DFT results

formula  case  functional  remark  result
(-111) facet of monoclinic HfO2 hydroxylated to 2.3 terminal and 2.3 bridging OH sites per nm²  band of the antisymmetric Hf-O stretch of O bonded to three Hf (mixed with the skeletal bend at Hf bonded to seven O; antisymmetric Hf-O stretch of O bonded to two Hf; one mode per cell) at the reacting site after the step (O)2HfCl2* + H2O → (O)2HfCl(OH)* + HCl (earlier: HfCl4 binds at O-H and loses Cl as HCl, then the grafted group loses Cl as HCl to another O-H), 1.3 nm² cell  r2SCAN+rVV10  such values missed their lab check in r2SCAN+rVV10; the product may have lower forms  harmonic vibrational frequency 846 1/cm; harmonic frequency with H replaced by D 839 1/cm
amorphous SiO2 with 4.1 OH per nm²  band of the Si-O stretch of OH bonded to Si (mixed with the bend of OH bonded to Si; motion of the slab's own bonds; one mode per cell) at the reacting site after the step O-H* + SiH2I2 → O-SiH2I* + HI, 1.5 nm² cell  PBEsol  such values missed their lab check in r2SCAN+rVV10; one small patch, and a learned potential made the glass; the product may have lower forms  harmonic vibrational frequency 896 1/cm
unpassivated Si(100) reconstructed into asymmetric dimers with p(2×2) periodicity  band of the rock of CH3 bonded to N (the 3rd highest in wavenumber of 3 such; 2 modes per cell) at the reacting site after the step SiMe3(NMe2) → SiMe3* + NMe2*, 1.2 nm² cell  rev-vdW-DF2  the product may have lower forms  harmonic freq. (intensity-weighted avg.) 1052 1/cm
surface-hydroxylated α-Al2O3(0001) with bridge-bonded OH at an areal density of 15.3 nm⁻²  band of the O-H stretch of OH bonded to two Al (mixed with the O-H stretch of weakly hydrogen-bonded OH bonded to two Al; one mode per cell) at the reacting site after the step O-H* + SiH2Cl2 → O-SiH2Cl* + HCl, 1.4 nm² cell  PBEsol  such values missed their lab check in r2SCAN+rVV10; the product may have lower forms  harmonic vibrational frequency 3621 1/cm
β-Si3N4(0001) with NH2 and NH coverages of 6.0 and 6.0 nm⁻²  band of the scissor of NH2 bonded to Si (3 modes per cell) at the reacting site after the step N-H* + Hf(NMe2)4 → N-Hf(NMe2)3* + HNMe2, 1.5 nm² cell  rev-vdW-DF2  such values missed their lab check in r2SCAN+rVV10; the product may have lower forms  harmonic freq. (intensity-weighted avg.) 1498 1/cm
GaN(0001) covered by 3/4 ML NH2 + 1/4 ML NH3 at Ga atop sites  band of the torsion of NH3 bonded to Ga (one mode per cell), 1.0 nm² cell  rev-vdW-DF2  the slab has an unscreened polarization field  harmonic vibrational frequency 577 1/cm